We ran r²SCAN+rVV10 on the reaction PH2C(CH3)3(g) → PHC(CH3)3* + H* (dissociative adsorption) at the two atoms of one dimer (bare Si and bare Si) on clean Si(001) 2×1 (2.36 nm² slab cell) (remark: not checked against measurements) and found that its binding energy before reaction (negative if bound) is -1.81 eV and its overall reaction energy, from the separated reactants to the product is -2.51 eV.